Computed values

TiB2 (#191), In hopping between interstitial positions | DFT (r2SCAN) (remark: not checked against measurements; may not be converged with the cell's size) | solution energy at the highest saddle point, relative to bulk In 17.29 eV
hydroxylated (-111)-oriented monoclinic ZrO2 surface with 4.5 × 10¹⁴ bridging OH/cm², band of the bend of OH bonded to Hf and two Zr (the higher in wavenumber of 2 such; one mode per cell) at the reacting site before the step O-H* + O-HfCl3* → (O)2HfCl2* + HCl (earlier: HfCl4 binds at O-H and loses Cl as HCl), cell area 1.3 nm² | r²SCAN+rVV10 (remark: not checked against measurements) | IR band intensity per simulation cell (electric field along the surface normal) 39 km/mol
clean copper (100) surface, ordered monolayer of the carboxylic acid C13H10O2 (R-COOH → RCOO* + ½ H2, R = biphenyl-4-yl), 3.94 molecules/nm², 2 per cell | rev-vdW-DF2 (remark: not checked against measurements) | energy change per molecule on reaction of the gas with the uncoated surface (negative if energy is released) -1.60 eV | areal reaction energy ΔE/A (uncoated surface and gas as reference, ΔE < 0 favorable) -6.3 eV/nm² | work function of the bare surface 4.82 eV
amorphous InGaZnO4 with an amorphous SiO2 overlayer (model #2), Si atom (bonded to 4 O at 1.60 to 1.80 Å; 3.3 Å from the defect's centre; 1.6 Å into the amorphous SiO2 from the interface) at an O vacancy with added H (charge +3; 0.3 Å into the amorphous InGaZnO4 from the interface) in a stack | HSE06 ΔSCF (remark: atoms' shifts narrowly missed their lab check; one small model of the interface; includes a wider rearrangement of the stack; atoms move off their sites; the passivant doesn't stay bonded at the defect; the frozen core made Si's shifts 12% too large in test molecules) | ΔEB(Si 2p) relative to the same atom in the defect-free system 1.63 eV
single Cl adatom on a free-standing 2H MoS2 monolayer with 2% in-plane biaxial compression | dielectric-dependent range-separated hybrid r²SCAN | stable defect charge q (EF = midgap) 0.00 e | most positive stable charge state 1 e | stable charge state, min. -1 e
alpha-quartz SiO2 (P3221), C on Si's site next to a vacancy of O, net spin 1 μB at charge +1 and 0 μB at charge 0, in a metastable form at charge +1 | DD-r²SCAN (remark: one charge is never the lowest (negative U); other motions may carry the capture; one vibration describes it poorly; such barriers missed their lab check, and real ones can be far lower) | Marcus activation energy for electron capture by the defect in charge state +1 0.26 eV
wurtzite GaN (P63mc), Fe on Ga's site next to Mg on Ga's site, charge -1, spin 5/2, about Cs symmetry, nucleus: Ga with 4 N at 1.94 to 1.95 Å, 3.18 Å from the atom with the most spin | DD-PBE0 on HSE06 geometries | e²qQ/h for ⁶⁹Ga -1.35 MHz | net unpaired spin inside the atomic Voronoi polyhedron 0.009 electrons
NH3* → NH2* + H* on Rh(211) already carrying 5.6 × 10¹⁴ Cl adatoms/cm², surface cell area 1.07 nm² | harmonic transition-state theory on rev-vdW-DF2 (remark: this method missed its lab check on clean surfaces' barriers; the barrier may be too high, as the path starts above the reactants' lowest state; the layer rearranges into a higher form than its reference, and a lower one may exist; any barrier to entering the layer is left out) | base-10 logarithm of the reaction probability per incident gas molecule at 300 °C, if not blocked by the layer -4.4
one B atom on free-standing monolayer h-BN with a 21.8° tilt boundary of pentagons and heptagons, with B-B bonds, the two faces of the relaxed defect are inequivalent, one labelled upper | RPBE-D3(0) on r²SCAN+rVV10 geometries (remark: r2SCAN+rVV10 missed the one such barrier measured; bonds of the sheet break open; the top is no saddle, but the path's highest minimum; changing places with one of the sheet's atoms may be far easier; partly strain, at r2SCAN+rVV10's lattice constant) | energy at the translocation transition state referenced to the gas-phase atom -1.95 eV | energy relative to an adatom on the pristine sheet, at the transition state for passing through -1.38 eV
Ta2N (#164), unsupported Ø 0.62 nm nanowire with [10-10] axial orientation, made, 12-atom Ta8N4 repeat unit, axial transport at 300 K | RPBE on rescaled r²SCAN geometries (remark: not checked against measurements; very sensitive to the Fermi level) | ballistic conductance at E − EF = -0.2 eV 1.79 G₀ | ballistic conductance at E − EF = -0.1 eV 1.80 G₀ | ballistic conductance at E − EF = +0.1 eV 3.04 G₀ | ballistic conductance at E − EF = +0.2 eV 3.97 G₀
3C-SiC, Mg substituting for Si, 3C polytype, charge +1, spin 3/2, about Td symmetry, nucleus: Si with 4 C at 1.86 to 1.89 Å, 1.86 Å from the atom with the most spin, mean of 12 alike | PBEsol on HSE06 geometries (remark: the isotropic part lacks core polarization) | ²⁹Si a_iso 5.43 MHz | b(²⁹Si) (A∥ = a + 2b) -0.41 MHz
amorphous Al2O3 with a surface OH density of 7.2 nm⁻², N atom (bonded to C and W; accepting an H bond from O) of intact adsorbed W(NtBu)2(NMe2)2, coverage = 0.45/nm2 | r²SCAN ΔSCF on r²SCAN+rVV10 geometries (remark: its lab check passed, but had no case like this; one small patch, and a learned potential made the glass; the surface is metastable, as it has a lower form; at best metastable, as a reacted form is lower) | N 1s binding energy (referenced to the vacuum level of the adsorbate-free surface, calibrated to one measured line) 402.29 eV